formula  space group  theory  static dielectric constant κ
Ca4PNBr2  P2/m  DFT (r2SCAN)  16.9